Formula, Symmetry, Case, Method, Density of states N(E) averaged over approximately EF ± 0.4 eV [states/eV per atom]
pyrite-type rhodium diselenide, Pa-3, "Sb substituting for Se (Sb_{Se}), 12.5% Sb doping", r²SCAN, 0.570